First-principles data

Compound	Case	Functional	Remark	Result
bare W(110)	MoF6 adsorbed on a full inhibitor layer of acetylacetone (enol) (bound by Hacac → C5H7O2* + ½ H2; 2.7 per nm²), 1.48 nm² cell, gas at 10 Pa	transition-state theory on r2SCAN+rVV10	not checked against measurements; each molecule is taken to wait as the bound ion; it binds more strongly between the inhibitors; the adsorbed precursor is ionized, so this holds only at about one per cell; with estimated vibrations	log10 θ_eq of the intact molecule at 400 °C, neglecting reactions -1.6
amorphous SiO2 with a methylated surface, used as a model of SiOCH, having 2.8 Si-CH3 and 1.4 OH per square nanometer	tetrakis(dimethylamido)titanium adsorbed, 1.45 nm² cell, gas at 10 Pa	transition-state theory on ωB97M-V//r2SCAN+rVV10	not checked against measurements; one patch of a glass that a learned potential made; the slab may have a lower form	log10 θ_eq of the intact molecule at 250 °C, neglecting reactions -7.0
clean TiN(100) surface	(1-ethyl-1,4-cyclohexadiene)(ethylbenzene)ruthenium adsorbed on a full inhibitor layer of 3-hexyne (bound by hexyne → C6H9* + ½ H2; 2.8 per nm²), 1.78 nm² cell, gas at 10 Pa	transition-state theory on optB88-vdW//r2SCAN+rVV10	not checked against measurements; with estimated vibrations	log10 θ_eq of the intact molecule at 250 °C, neglecting reactions -5.8
bare copper(111)	bis(ethylcyclopentadienyl)ruthenium adsorbed on a full inhibitor layer of 3-hexyne (bound by hexyne → C6H9* + ½ H2; 2.7 per nm²), 1.48 nm² cell, gas at 10 Pa	transition-state theory on rev-vdW-DF2//r2SCAN+rVV10	not checked against measurements; with estimated vibrations	log10 θ_eq of the intact molecule at 250 °C, neglecting reactions -9.8
amorphous Si3N4 with 4.3 NH2 and 4.3 NH per nm²	HfCl4 adsorbed on a full inhibitor layer of benzotriazole (bound by benzotriazole + NH2* → C6H4N3* + NH3; 3.4 per nm²), less one molecule per cell,, 1.16 nm² cell, gas at 10 Pa	transition-state theory on ωB97M-V//r2SCAN+rVV10	not checked against measurements; one patch of a glass that a learned potential made; the slab has a lower form; with estimated vibrations	log10 θ_eq of the intact molecule at 250 °C, neglecting reactions -0.1
amorphous MoO3 with 4.1 OH per nm² (a model of molybdenum's native oxide)	methoxo(methyl)bis(methylcyclopentadienyl)hafnium adsorbed, 1.46 nm² cell, gas at 10 Pa	transition-state theory on r2SCAN+rVV10	not checked against measurements; a lower, reacted state exists; an electron probably moves on adsorption; one patch of a glass that a learned potential made	log10 θ_eq of the intact molecule at 250 °C, neglecting reactions -5.6
amorphous HfO2 with 6.7 OH per nm²	HfI4 adsorbed on a full inhibitor layer of acetic acid (bound by AcOH + OH* → C2H3O2* + H2O; 6.7 per nm²), 1.19 nm² cell, gas at 10 Pa	transition-state theory on ωB97M-V//r2SCAN+rVV10	not checked against measurements; one patch of a glass that a learned potential made; with estimated vibrations	log10 θ_eq of the intact molecule at 250 °C, neglecting reactions 0.0
Si(100)-(2×1), with one H on each dimer atom, carrying the product of MoO2Br2 → MoOBr2(H)* + O* (with what it took from the surface in brackets)	H2 adsorbed, 1.18 nm² cell, gas at 10 Pa	transition-state theory on r2SCAN+rVV10	not checked against measurements	log10 θ_eq of the intact molecule at 250 °C, neglecting reactions -7.3